According to DFT (PBEsol), Ge on Zn's site in ZnTe [F-43m] (neutral) (remark: from a small supercell, whose images affect the defect strongly) has a separation between the germanium atom and each of its 4 nearest tellurium atoms of 2.83 Å and a longitudinal force constant Φ_L(Ge–Te) for the 4 Te atoms nearest to Ge of 3.8 eV/Å².
According to rev-vdW-DF2 with HSE06 band edges, a strontium-for-zinc substitution (Sr_Zn) in zincblende zinc monosulfide [F-43m] (Δμ_i = 0 for all elements, relative to the elemental phases) (remark: not converged with the cell's size; not checked against measurements) has a formation energy (E_F = E_g/2) of -0.72 eV and a defect charge state q (E_F at midgap) of 0.00 e.
According to PBEsol ΔSCF on r2SCAN+rVV10 geometries, a C atom (bonded to N and 3 C) of intact adsorbed tBuNHNH2 on pristine copper (111) substrate (θ = 1.14 nm⁻²) (remark: not checked against measurements; the hole is probably overscreened in this small cell) has a core-level C 1s binding-energy shift (relative to C bonded to N and 3 C in gaseous tBuNHNH2, after adding the adsorbate-free surface's work function) of 0.47 eV.
At the RPBE on r2SCAN geometries level, the recoil ejection of N from the surface of GaN(0001), with H on three in four of the top Ga atoms (N knocked outward at 0° to the surface normal, starting 2.31 Å below the highest atom, 4 N-Ga bonds to the substrate, 1.05 nm² supercell at 0 K) (remark: not checked against measurements) shows a neutral N removal energy at frozen geometry of 7.63 eV.
At the DD-r2SCAN level, Al on Si's site next to interstitial H in β-Si3N4 [P63/m] (net spin 1 μB at charge -1 and 0 μB at charge -2) (remark: one charge is never the lowest (negative U); it has rearranged away from the named sites; the pair isn't bound at some charges; such values missed their lab check) shows a vertical emission energy for recombination of a conduction band electron with the defect in charge state -1 of 1.36 eV, an E_abs for electron photoemission to the conduction band from q = -2 (vertical) of 5.36 eV, a vertical photoluminescence energy for hole capture at charge -2 of 1.59 eV and a Franck-Condon photoionization energy for hole release from charge -1 of 5.59 eV.
According to r2SCAN+rVV10, the band of the rock of CH3 bonded to N (the 2nd highest in wavenumber of 3 such; one mode per cell) at the reacting site before the step NMe2* + H* → HNMe2 (earlier: HNMe2 dissociates at a bond to H) on bare Rh(111) (1.0 nm² cell) (remark: such values missed their lab check in r2SCAN+rVV10) has a ν̃_harm of 1113 cm⁻¹ and a ν̃_harm with H replaced by ²H of 913 cm⁻¹.
At the r2SCAN with semicore states level, a Ga atom (bonded to 6 O at 1.93 to 2.15 Å) in amorphous indium-gallium oxide (3:1 In:Ga) (quenched structure 5, no defects) (remark: such values missed their lab check; a learned potential made the glass) shows a ⁷¹Ga QCC (C_Q) of 10.5 MHz.
At the r2SCAN+rVV10 level, initially bare tetragonal SrTiO3(001), SrO-ended, after replacing 0.8 O per nm² by S (1.21 nm² surface cell) (remark: from a provisional projection) shows a mean ICOHP of the intact Ti–O back bonds before modification, for surface Ti bonded to 1 S of the added atoms of -4.44 eV and an average Ti-O back-bond ICOHP after surface modification (unbroken bonds, surface Ti with 1 added S) of -4.98 eV.
According to LAK on r2SCAN geometries, an O atom (bonded to 4 Zn at 1.88 to 2.00 Å) in amorphous indium-zinc oxide (1:3 In:Zn) (quenched structure 6, no defects) (remark: such values missed their lab check; a learned potential made the glass) has a ¹⁷O NMR quadrupolar coupling parameter C_Q of 1.58 MHz.
At the G0W0@ωB97X-D3(BJ)//ωB97X-D3(BJ) level, gaseous Nb(NEt2)3 (name: tris(diethylamido)niobium) (remark: not checked against measurements) shows a vertical ionization energy from occupied level 1 (counted from the HOMO, degenerate levels as one) of 5.6 eV, a vertical ionization energy from occupied level 2 (counted from the HOMO, degenerate levels as one) of 5.9 eV, a vertical ionization energy from occupied level 3 (counted from the HOMO, degenerate levels as one) of 7.4 eV, a vertical ionization energy from occupied level 4 (counted from the HOMO, degenerate levels as one) of 8.1 eV, a vertical ionization energy from occupied level 5 (counted from the HOMO, degenerate levels as one) of 8.4 eV and a vertical ionization energy from occupied level 6 (counted from the HOMO, degenerate levels as one) of 10.2 eV.
At the DD-RSH-CAM level, interstitial N in Zn2SnO4 [P4122] (remark: a lower state may be missing; a charge may not be stable; the host's gap may be too wide; this method missed its lab check) shows a transition level ε(-/0) measured from the VBM of 4.67 eV and a transition level ε(-/0) measured down from the CBM of 0.11 eV.
According to r2SCAN meta-GGA, a ruthenium-for-silicon substitution (Ru_Si) in titanium disilicide [Cmcm] (most favorable crystallographically distinct site) has a Ru Bader charge of -1.00 e, a Ru magnetic moment of 0 μ_B, a trace of the relaxation volume tensor of 2.6 Å3, a shortest Ru-Si interatomic distance of 2.47 Å and a shortest Ru-Ti interatomic distance of 2.59 Å.
At the r2SCAN+rVV10 on rescaled rev-vdW-DF2 geometries level, subsurface interstitial O under the Si-terminated hexagonal MoSi2(10-11) surface (1.4 O atoms/nm², most stable site 2.15 to 4.3 Å deep) (remark: the same calculation in rev-vdW-DF2 missed its lab check on pure metals) shows a reaction energy for H2O(g) → O(absorbed) + H2(g) (negative if exothermic) of 2.38 eV and an energy relative to adsorbed O of 3.52 eV.
At the PBEsol on HSE06 geometries level, B on Si's site next to interstitial F in zinc-blende SiGe [F-43m] (an ordered alloy, charge -1, spin 1/2, about C3v symmetry, nucleus: Si with 4 Ge at 2.40 to 2.41 Å, 3.83 Å from the atom with the most spin, mean of 3 alike) (remark: this charge is never the stable one; probably depends on the cell's size; rough, as it's sensitive to the k-mesh; the isotropic part lacks core polarization) shows a ²⁹Si Fermi contact term of -9.35 MHz and a ²⁹Si dipolar hyperfine coupling T (A∥ = a_iso + 2T) of 0.10 MHz.
According to LC-ωPBE-D3(BJ)/SMD//B3LYP-D4, SiF3–NHCH3 + H2O (aqueous Si–N cleavage assisted by H3PO4, SiCN cluster model) (3 additional explicit water molecules, 1 M etchant, associative mechanism) (remark: this method missed its lab check; ωB97M-V's Si-N barriers are far below those from measured etch rates) has a ΔG‡ at 25 °C (maximum rise in G from the reactants or any prior minimum) of 67.2 kJ mol⁻¹ and a log10 of the Eyring rate constant per bond (s⁻¹) at 25 °C and 1 M etchant of 1.0.
At the PBEsol on HSE06 geometries level, interstitial O (charge 0; 0.7 Å into the amorphous SiO2 from the interface; nearest its centre are O at 0.0 Å, Si at 1.6 Å and Hf at 2.0 Å) in a stack of non-crystalline HfO2 layer over a non-crystalline SiO2 underlayer (remark: atoms' shifts narrowly missed their lab check; one small model of the interface; includes a wider rearrangement of the stack; atoms move off their sites) shows a mean initial-state O 1s core-level shift (CLS) in binding energy due to the defect for 2 atoms at 3.8 Å from its centre of -0.08 eV and a defect-induced initial-state Si 2p CLS of a single atom at 3.8 Å from the centre of the defect of -0.08 eV.
At the r2SCAN on r2SCAN+rVV10 geometries level, an isolated slab with 6 metal-atom layers built from bulk ferroelectric Pca21 ZrO2 in the (011) orientation (P ∥ c, 1×2 cell, 1 O²⁻ moved (P− face → P+ face) per 76 Å²) (remark: not checked against measurements; the bare film is only metastable) shows a formation energy per surface charge pair, referenced to the bare film (negative values are favorable) of -2.077 eV.
At the r2SCAN+rVV10 level, wurtzite ZnO with 4.17% Li and 4.17% Al on the cation sublattice (fully relaxed Zn44Li2Al2O48 supercell, one special quasi-random structure) shows a mean bond length around Li of 1.961 Å.
According to PBEsol on HSE06 geometries, Be on Ga's site next to Cl on O's site in beta-Ga2O3 [C2/m] (charge +1, spin 1/2, on the Ga site with 4 O at a mean 1.84 Å and the O site with 3 Ga at a mean 1.91 Å, about C1 symmetry, nucleus: Cl with 1 Be at 2.15 Å and 2 Ga at 2.36 to 2.40 Å, part of the defect, 2.89 Å from the atom with the most spin) has a ³⁵Cl quadrupole coupling constant of 15.6 MHz and a local spin population from Voronoi analysis of 0.035 electrons.
At the LAK on r2SCAN geometries level, a Ga atom (with a share of the trapped electrons; neighbours O at 1.87, 1.90 and 2.02 Å; nearest metal Zn at 2.52 Å; 3.63 Å from the defect) at interstitial H (charge -1; as a hydroxyl; nearest metals Ga at 2.4 Å, In at 2.8 Å, Zn at 2.9 Å, Zn at 3.0 Å and Ga at 3.6 Å) in amorphous mixed oxide of indium, gallium and zinc in the atomic proportions 3:2:1 (remark: such values missed their lab check; a learned potential made the glass; it may ionize in a larger cell; metals trap two of the electrons, and in HSE06 such forms are almost never as stable as charge +1; includes a lasting rearrangement of the glass) shows a ⁷¹Ga QCC (C_Q) of 24.8 MHz and a quadrupolar asymmetry parameter η_Q of 0.84.
At the G0W0@ωB97X-D3(BJ)//ωB97X-D3(BJ) level, gaseous WO2(NMe2) (name: (dimethylamido)dioxotungsten) (remark: not checked against measurements) shows a vertical ionization energy from occupied level 7 (counted from the HOMO, degenerate levels as one) of 13.0 eV, a vertical ionization energy from occupied level 8 (counted from the HOMO, degenerate levels as one) of 13.2 eV, a vertical ionization energy from occupied level 9 (counted from the HOMO, degenerate levels as one) of 14.0 eV, a vertical ionization energy from occupied level 10 (counted from the HOMO, degenerate levels as one) of 14.3 eV, a vertical ionization energy from occupied level 11 (counted from the HOMO, degenerate levels as one) of 15.0 eV and a vertical ionization energy from occupied level 12 (counted from the HOMO, degenerate levels as one) of 16.4 eV.
According to rev-vdW-DF2 on r2SCAN+rVV10 geometries, one Ca atom on free-standing monolayer 1H-MoS2 with O substituting both S atoms of one column (remark: the same calculation in r2SCAN+rVV10 missed its lab check; may not be converged) has an E_ads at the most favorable site, referenced to the isolated atom, positive for binding of 1.98 eV, an E_TS (through-sheet penetration, free atom = 0) of 3.48 eV, a ΔE at the most stable site, relative to an adatom on the defect-free sheet of -0.63 eV and an energy of the penetration transition state referenced to the adatom on the pristine sheet of 4.83 eV.
At the r2SCAN meta-GGA level, a Zn atom (bonded to 3 O; 2.90 Å from the defect) at interstitial H (charge -1; as a hydroxyl; nearest metals Zn at 2.4 Å, Zn at 2.5 Å, Zn at 2.5 Å, Zn at 2.6 Å and Ga at 2.8 Å) in amorphous gallium-zinc oxide (1:5 Ga:Zn) (remark: such values missed their lab check; a learned potential made the glass; metals trap two of the electrons, and in HSE06 such forms are almost never as stable as charge +1; includes a lasting rearrangement of the glass) shows a nuclear quadrupole coupling constant C_Q of ⁶⁷Zn of 53.8 MHz and a quadrupolar asymmetry parameter η_Q of 0.09.
According to HSE06 on r2SCAN geometries, a Ga atom (bonded to 4 O; 3.74 Å from the defect) at an O vacancy (charge +2; the missing O was bonded to 1 In and 2 Ga; nearest metals Ga at 2.0 Å, In at 2.0 Å, Ga at 3.0 Å, Ga at 3.1 Å and Ga at 3.5 Å) in amorphous mixed oxide of indium, gallium and zinc in the atomic proportions 2:3:1 (remark: such values missed their lab check; a learned potential made the glass) has a ⁷¹Ga QCC (C_Q) of -19.6 MHz.
According to r2SCAN+rVV10, a surface Hf atom (bonded to 6 O, and to Cl of the adsorbate; 1.1 Å below the adsorbate-free surface's top heavy atom) beside intact adsorbed MoO2Cl2 on hydroxylated monoclinic HfO2(001), with 7.6 bridging OH per nm² (coverage 0.95 per nm²) has a smallest bond length d(Hf–O) of 1.95 Å, a maximum Hf–O bond length of 2.24 Å and a r(Hf_surf–Cl_ads) of 2.93 Å.
At the r2SCAN+rVV10//rev-vdW-DF2 level, the reaction Co(iPr-dad)2* → Co(iPr-dad)* + iPr-dad* on Co/Si-terminated CoSi(100) precovered with 15.4 Si per nm² (1.56 nm² cell, iPr-dad: 1,4-diisopropyl-1,4-diazabutadiene) (remark: the same calculation in rev-vdW-DF2 missed its lab check on clean surfaces' barriers; the barrier may be far too high, as the path may not begin at the reactant's lowest pose; the surface itself rearranges; the energy of spin polarization is rev-vdW-DF2's; the layer is metastable; only an estimate, as no saddle converged; the slab's lower magnetic state isn't used) shows a saddle-point energy with respect to the gaseous reactant of -1.45 eV.
At the DD-PBE0 on HSE06 geometries level, W on Hf's site in HfZrO4 [Pc] (polar orthorhombic phase, Hf and Zr in alternate (001) planes, charge +1, spin 1/2, about C1 symmetry, nucleus: O with 1 W at 2.00 Å, 2 Zr at 2.16 to 2.27 Å and 1 Hf at 2.37 Å, 2.0 Å from the atom with the most spin) shows an isotropic hyperfine parameter a for ¹⁷O of 1.86 MHz, a ¹⁷O anisotropic hfi parameter (A∥ − a)/2 of -4.19 MHz, an electric quadrupole interaction constant eQV_zz/h of O-17 of -2.73 MHz and a local spin population from Voronoi analysis of 0.026 electrons.
At the optB88-vdW on rev-vdW-DF2 geometries level, an ordered monolayer of the carboxylic acid C13H23F3O2 (R-COOH → RCOO* + H*, R = 12,12,12-trifluorododecyl, H* on a surface anion) on adsorbate-free AlN(10-10) (3.24 × 10¹⁴ molecules/cm², 1 per cell) (remark: not checked against measurements) shows a monolayer formation energy per molecule from the uncoated substrate and the vapor (negative values favorable) of -6.03 eV.
At the DD-r2SCAN level, a zinc-for-yttrium substitution (Zn_Y) in bixbyite yttrium sesquioxide (6-coordinate Y site, mean Y–O bond length 2.28 Å, spin-only moments 1 μB (charge 0) and 0 μB (charge -1)) (remark: the same atoms are lower as another defect) shows a transition level ε(-/0) measured from the VBM of 1.85 eV and a transition level ε(-/0) measured down from the CBM of 4.97 eV.
At the r2SCAN with semicore states level, an O atom (bonded to 1 Ga and 2 Zn at 1.79 to 1.99 Å) in amorphous gallium-zinc oxide (1:1 Ga:Zn) (quenched structure 3, no defects) (remark: such values missed their lab check; a learned potential made the glass) shows a ¹⁷O NMR quadrupolar coupling parameter C_Q of 3.64 MHz.
According to PBEsol on HSE06 geometries, substitutional palladium (Pd_C) in diamond (carbon) (charge -2, spin 1, about C3v symmetry, nucleus: C with 4 C at 1.54 to 1.56 Å, 2.97 Å from the atom with the most spin, mean of 3 alike) has an A_iso(¹³C) of 3.87 MHz, a dipolar ¹³C hyperfine coupling constant T (A∥ = a_iso + 2T) of -0.44 MHz and a local spin population from Voronoi analysis of 0.015 electrons.
At the r2SCAN meta-GGA level, the recoil ejection of SiBr from the surface of (111) face of silicon with Br at a coverage of 0.9 nm⁻² substituting for H in an original termination of one H per outermost atom (SiBr with 3 Si-Si bonds to the surface given a translational kick straight out along the normal, its Si starting 2.26 Å under the highest atom, in a 1.15 nm² cell at 0 K) (remark: Bader's method divides the host's own bonds unreliably) shows a Bader partial charge on the recoil silicon atom before it is kicked of 0.43 e and a pre-recoil average Bader net charge of the silicon atoms bonded to it of 0.03 e.